First-principles data

crystal  symmetry  system  theory  remark  result  observed
TaNbSi2  R-3m  -  PET-MAD-S 1.6 (machine-learned potential)  -  Voigt–Reuss–Hill shear modulus 65.51 GPa; modulus of elasticity (Hill average) 172.1 GPa; c11 241.7 GPa; c12 86.31 GPa; c13 133.9 GPa; c33 194.8 GPa  -
tetragonal MgGa2Te4  No. 97  -  BEEF-vdW  -  enthalpy of formation -0.31 eV per atom  -
orthorhombic NaTi2O4  No. 44  -  PBEsol+DMFT  -  calculated electronic band gap 0.00 eV  -
rhombohedral Mg2Cd5Te7  No. 160  -  DFT-HSE06  -  calculated minimum direct band gap 1.857 eV  -
rhombohedral Ar  No. 166  at 2 GPa  PET-MAD-S 1.6+D3(BJ) (machine-learned potential)  -  H − H_bcc -14.01 meV per atom  -
Rb2H4AsPO8  C2  -  MACE-MPA-0 (machine-learned potential)  -  atomic volume 14.7 A^3/atom  -
cubic Pb7SnSe8  No. 225  -  rSCAN  -  enthalpy of formation -0.65 eV per atom  -
orthorhombic Ge2Se3  No. 62  cell parameters taken from Ge2S3  r2SCAN+rVV10  -  mean nearest-neighbour (NN) spacing 2.498 angstrom; mean distance between the selenium site and the 3 closest atoms 2.520 angstrom  -
monoclinic K4NaLiB2P4  No. 8  at 2 GPa  DFT-r2SCAN  -  directional harmonic mean hole mass ⟨1/mh*⟩⁻¹ 1.095 m₀; median optical excitation energy 4.682 eV  -
cubic Kr  No. 225  -  r2SCAN+D3(BJ)  -  calculated electronic band gap 8.05 eV  Kr (solid): band gap 11.6 eV (direct)
WReS2Se2  P-6m2  -  DFT (LDA)  -  atomic volume 18.3 A^3/atom  -
monoclinic Cu2MnSiS3Se  No. 8  cell parameters taken from Cu2CdSiS3Se  PBEsol0  -  net spin moment 0.62 Bohr magnetons per atom  -
cubic KNbSe3  No. 221  -  DFT (LDA)  -  mean density of states in a window of roughly ±0.2 eV centred on EF 0.478 states/eV per atom  -
orthorhombic MnFe2  No. 69  +0.8% biaxial strain parallel to (001)  MEAM (force field)  -  strain energy 1.478 meV per atom; average of the two in-plane principal stresses (tension taken as positive) 2.440 GPa  -
tetragonal PtRhCo8  No. 83  -  DFT-PBEsol  -  atomic volume 11.3 A^3/atom  -
monoclinic CCl3F3Sn  No. 12  -  HSE06+D3(BJ)  doubtful  conduction-band effective mass 2.32 m₀  -
monoclinic Mg2Al3GaTe8  No. 5  -  DFT-PBEsol  -  enthalpy of formation -0.50 eV per atom  -
tetragonal La3Mg4Tb  No. 123  -  HSEsol  -  atomic volume 29.9 A^3/atom  -
rhombohedral RbBiSTe  No. 160  -  DFT-PBEsol  -  atomic volume 32.6 A^3/atom  -
tetragonal Ag2CuSiSe4  No. 121  -  optPBE-vdW  -  atomic volume 24.4 A^3/atom  -
tetragonal MgSc2Fe  No. 123  -  DFT (LDA)  doubtful: differences from other cells or methods may come from unequal k-meshes, smearings or other settings  c44 45.26 GPa  -
hexagonal CoCu15  No. 187  -  DFT-r2SCAN  -  atomic volume 11.5 A^3/atom  -
C2Cl4N3P  Cmcm  -  rev-vdW-DF2  -  directional harmonic mean hole mass ⟨1/mh*⟩⁻¹ 1.653 m₀  -
RuPtNi4Si6  Pmm2  -  WC  -  atomic volume 12.2 A^3/atom  -
monoclinic Sn4S2OSe3Te2  No. 6  -  r2SCAN+rVV10  -  calculated electronic band gap 0.00 eV  -
hexagonal La2O3  -  +2% biaxial strain parallel to (11-20)  DFT (LDA)  -  strain energy 6.486 meV per atom; average of the two in-plane principal stresses (tension taken as positive) 3.218 GPa  -
monoclinic SnZn5SeTe5  No. 8  -  DFT-HSE06  -  calculated minimum direct band gap 1.281 eV  -
orthorhombic TiNbRh6Pb4  No. 65  -  PET-MAD-S 1.6 (machine-learned potential)  doubtful: it relaxed to a cell whose proportions differ from the given one's by over 8%  Voigt–Reuss–Hill shear modulus 14.97 GPa; modulus of elasticity (Hill average) 43.19 GPa; VRH Poisson's ratio 0.443; polycrystalline P-wave velocity 3.445 km/s; polycrystalline transverse sound velocity 1.105 km/s; elastic Debye temperature θD 143.1 K  -
triclinic C22H24Se4  No. 2  -  r2SCAN+D3(BJ)  -  directional harmonic mean hole mass ⟨1/mh*⟩⁻¹ 1.880 m₀  -
trigonal InAl5SbAs5  No. 156  -  DFT-r2SCAN  -  directional harmonic mean hole mass ⟨1/mh*⟩⁻¹ 0.282 m₀  -
Ge2SnSiP4  I-4  -  DFT-r2SCAN  -  atomic volume 21.0 A^3/atom  -
trigonal Cs2UI6  No. 164  -  M06-SX  -  calculated electronic band gap 3.16 eV  -